Crystal & Theory & Remark & Vacuum-referenced Ge 3d5/2 XPS binding energy of the interior component at a depth of roughly 4 Å (calibrated to a single measured peak) [eV] \\
\hline
H-terminated Ge(100)-(2×1) (one H per dimer atom) & HSE06 ΔSCF on r2SCAN+rVV10 geometries & a 3p hole stands in for the 3d one & 33.71 \\